With r2SCAN+rVV10, we obtain for BaSn3S6 (P2_1/m) a mean on-site force constant Φii of Ba of 80 N/m, a mean on-site force constant Φii of Sn of 128 N/m and a mean on-site force constant Φii of S of 99 N/m.